Simulation summary

SiSe$_2$ (space group I$\bar{4}$2d, #122), (110)-oriented surface, 6.3 Å film / PBE / ionization potential (IP) 6.12 eV
MnP-type PdSi (space group Pnma, #62), (010)-oriented surface, 5.2 Å film / PBE / density of states within about 0.2 eV of the Fermi energy 0.389 states/eV per atom